- bare InP(110) surface, surface In atom (bonded to 3 P, and to As of the adsorbate; 0.5 Å below the adsorbate-free surface's top heavy atom) beside intact adsorbed AsH3, surface coverage 0.68 nm⁻²: r²SCAN+rVV10 bond length In-P 2.53 Å, bond length In-As (to the adsorbate) 2.87 Å
- C (#227), pair made of Si on a lattice site and S on a lattice site, charge -1, spin 1/2, about Cs symmetry, nucleus: C with 4 C at 1.53 to 1.59 Å, 4.55 Å from the atom with the most spin: r²SCAN on HSE06 geometries (remark: in a test radical the isotropic part was over 25% off the all-electron value) isotropic ¹³C hyperfine coupling a 58.2 MHz, axial ¹³C hyperfine coupling b (A∥ = a + 2b) -0.33 MHz
- metathesis reaction Ta(CH3O)5(g) + SiH3N(CH3)2(g) → Ta(N(CH3)2)(CH3O)4(g) + SiH3OCH3(g): collision-limit rate theory on PW6B95-D3(BJ)//ωB97X-D3(BJ) (remark: not checked against measurements; no saddle was found, and the real rate may be far lower) log10 of an upper bound on the rate constant in cm³ molecule⁻¹ s⁻¹ (100 °C, high-pressure limit) -11.0, log10 of an upper bound on the rate constant in cm³ molecule⁻¹ s⁻¹ (200 °C, high-pressure limit) -10.8, log10 of an upper bound on the rate constant in cm³ molecule⁻¹ s⁻¹ (300 °C, high-pressure limit) -10.7, log10 of an upper bound on the rate constant in cm³ molecule⁻¹ s⁻¹ (400 °C, high-pressure limit) -10.6
- reaction Ti(N(CH3)2)4* → Ti(N(CH3)2)3* + N(CH3)2* on Si/Ti-terminated C54-TiSi2(131) (axes a < b < c): optB88-vdW//rev-vdW-DF2 (remark: this method puts whole depositions too far uphill) reaction energy (each species adsorbed separately) -1.58 eV
- surface-hydroxylated bixbyite-structured Y2O3(111) bearing 3.1 bridge-bonded OH per nm², C atom (in C5H7O2; bonded to O and 2 C; one of 2 alike) of reacted acetylacetone (enol) (split into C5H7O2 (on Y) and H (on O)), surface coverage 0.52 nm⁻²: HSE06 ΔSCF on r²SCAN+rVV10 geometries (remark: not checked against measurements; other products may be lower; less sure, as electrons probably drifted into a level that the hole pulls down) core-level C 1s binding-energy shift (relative to C bonded to O and 2 C in gaseous Hacac, C-O 1.25 Å, C-C 1.43 to 1.50 Å) -1.61 eV
- gaseous TeCl(NEt2), name: chloro(diethylamido)tellurium: ωB97M-V//ωB97X-D3(BJ) Te 5p share of the extra electron's orbital in the relaxed anion 65 %, N 2p share of the extra electron's orbital in the relaxed anion 17 %, Cl 3p share of the extra electron's orbital in the relaxed anion 11 %, root-mean-square radius of the extra electron's orbital in the relaxed anion 2.1 Å
- beta-Ga2O3, pair made of the O vacancy and Ga-site Hf, CN(Ga site) = 6 O at 2.00 Å on average, CN(O site) = 3 Ga at 1.87 Å on average, total moment 1 μ_B in the +2 charge state and 0 μ_B in the +1 charge state, using the metastable structure of the +2 charge state: HISS (remark: one charge is never the lowest (negative U); the pair isn't bound at some charges; this method missed its lab check) transition level above valence band (+2/+1) 2.20 eV, transition level below conduction band (+2/+1) 3.19 eV
- GaP (F-43m) with Si on 1.56% of the P sites (3.9×10²⁰ cm⁻³), periodic array of neutral dopants, at the undoped r2SCAN lattice, no spin-orbit coupling: TASK on r²SCAN geometries (remark: not checked against measurements) shift of the valence band edge on doping (aligned at the host's cores) 0.127 eV, spectral weight kept by the valence band edge 85 %, share of the valence band edge on Si 5.1 %, shift of the conduction band edge on doping (aligned at the host's cores) 0.021 eV, spectral weight kept by the conduction band edge 99 %, share of the conduction band edge on Si 0.3 %
- 2×1-reconstructed (100) face of silicon with one hydrogen atom chemisorbed on every dimer atom, band of the C-C stretch of CH bonded to two C and Ru (mixed with the bend of CH bonded to two C and Ru; the 2nd highest in wavenumber of 3 such; one mode per cell) at the reacting site after the step Si-H* + Ru(EtCp)(dmpd) → Si-Ru(EtCp)* + Hdmpd (dmpd = 2,4-dimethylpentadienyl), cell covering 1.2 square nanometres: PBEsol (remark: the product may have lower forms) harmonic wavenumber 1387 cm-1
- wurtzite AlN (P63mc), Be on Al's site next to Ti on Al's site, charge -1, spin 1/2, about Cs symmetry, nucleus: Ti with 5 N at 1.91 to 2.74 Å, part of the defect and with the most spin: PBEsol on HSE06 geometries (remark: transition-metal guests' couplings missed their lab check; the orbital term is left out, and may be large) axial ⁴⁷Ti hyperfine coupling b (A∥ = a + 2b) 13.6 MHz
- Al atom inserted into amorphous HfAl2O5, Fermi level at the middle of the band gap: r²SCAN (remark: not checked against measurements; a learned potential made the glass) most stable charge state 3 e
- Si-site vacancy in the interface region of SiO2 on a 4H-SiC(1-100) substrate, depth 0.2 Å on the 4H-SiC side of interface 2, 3C+1O coordination: TASK (remark: one site in one model; one charge is only metastable; the same calculation in HSE06 missed its lab check) transition level above valence band of 4H-SiC (-3/-4) 3.37 eV